When γ-TiAl (space group P4/mmm) (-2% uniaxial strain along [001]) is calculated with r²SCAN+rVV10, the mean atomic volume is 15.9 Å³/atom. When BaP2 (space group I41/amd, tetragonal) is calculated with AM05, the formation enthalpy is -0.75 eV per atom.